DFT results

[r2SCAN+rVV10] A15 Nb₃Ir: atomisation energy per atom = 7.46 eV/atom